Calculated properties

Task: estimate the r²SCAN+rVV10 result for Zn4SeS3 (Pmm2).
Answer: shear modulus 34 GPa and Young's modulus 89 GPa

Task: estimate the r²SCAN+rVV10 result for Rb₂SnAs₂O₆ (P-3m1).
Answer: shear modulus 30 GPa and Young's modulus 78 GPa